Computed values

| Formula | Case | Functional | Remark | Theoretical doping-induced band gap change between the host-like band edges [eV] |
|---|---|---|---|---|
| Te-doped GaAs (F-43m, 3.4×10²⁰ cm⁻³, 1.56% of As sites substituted) | without spin-orbit coupling, periodic arrangement of neutral dopant atoms, undoped bulk r2SCAN cell dimensions | LAK on r²SCAN geometries | the same calculation in HSE06 missed its lab check | 0.007 |
| Sn-doped SiGe (F-43m, 2.2×10²⁰ cm⁻³, 0.926% of Ge sites substituted) | chemically ordered alloy, periodic neutral impurities, r2SCAN lattice of the undoped host, spin-orbit coupling neglected | TASK on r²SCAN geometries | the same calculation in HSE06 missed its lab check | -0.007 |
| silicon (space group Fd-3m) substitutionally doped with aluminum to 2.3×10²⁰ atoms/cm³ (0.463 atomic percent) | without spin-orbit coupling, periodic arrangement of neutral dopant atoms, undoped bulk r2SCAN cell dimensions | LAK on r²SCAN geometries | the same calculation in HSE06 missed its lab check | -0.039 |
| R3m-phase InGaZnO4 doped on the In site at Zr/(Zr + In) = 11.1 at.% (1.4×10²¹ Zr atoms/cm³) | crystal with separate Ga and Zn layers, neutral dopants in a periodic supercell, undoped r2SCAN lattice parameters, without SOC | LAK on r²SCAN geometries | the same calculation in HSE06 missed its lab check | 0.085 |